[HSE06] H interstitial near the SiO2/4H-SiC(1-100) interface, depth of 1.8 Å in amorphous SiO2 from interface 2, 1 O neighbor(s) in charge state +1, 1 C neighbor(s) in charge state -1 (remark: one site in one model; shallow levels aren't counted; the H stays a proton, with its electrons on the stack's own atoms; its depth differs with its charge): stable charge with the Fermi level at the VBM of 4H-SiC = 1 e, stable charge with the Fermi level at the CBM of 4H-SiC = -1 e
[HISS] C occupying one Si site near the interface between (0001)-oriented 4H-SiC and its Al2O3 overlayer, Al2O3 on Si-face 4H-SiC(0001), interface 1, 3.4 Å deep in the 4H-SiC, site with 4 C neighbours (remark: one site in one model; shallow levels aren't counted): stable charge with the Fermi level at the VBM of 4H-SiC = 1 e, stable charge with the Fermi level at the CBM of 4H-SiC = 0.00 e